Simulation summary

| compound | space group | case | theory | remark | result |
|---|---|---|---|---|---|
| rocksalt CTi | Fm-3m, No. 225 | N_C center, substitution level 1/16 | PBEsol | - | lattice constant a 4.294 Å; mean distance from the doped site to its 6 nearest neighbours 2.144 Å; change in volume per atom -0.403 % |
| AlMoSi | P3212, No. 153 | Zn_Al center, substitution level 1/9 | PET-OMat-S (machine-learned potential) | - | substitution energy 1.10 eV |
| Al3GaTi2Zr2 | P2/m, No. 10 | - | PBE | - | formation energy -0.41 eV per atom |
| ordered BiBr0.5I2.5 | Cm, No. 8 | two-dimensional crystal, 2 layers thick | PBE+D3(BJ) | doubtful | ionization energy 6.48 eV |
| InSe | Pnnm, No. 58 | - | MACE-MPA-0 (machine-learned potential) | - | volume 28.8 Å³ per atom |
| BiLi6Sb | R-3m, No. 166 | Te_Bi center, biaxial ε∥ = -0.5% in (0001) ({111} in cubic indices), 1/4 substitution | r2SCAN+rVV10 | doubtful: the moment doesn't fit the electron count, so bands are partly filled on this k-mesh | net spin moment of the cell 0.778 μB; largest spin moment on one atom 0.023 μB |
| AsGaIn2Sb2 (010) | Imm2, No. 44 | 13.5-Å-thick slab | RPBE | - | ionization energy 4.26 eV |
| zinc-blende AlP | F-43m | (110) surface, 7.7 Å film | LDA | - | ionization energy 5.94 eV |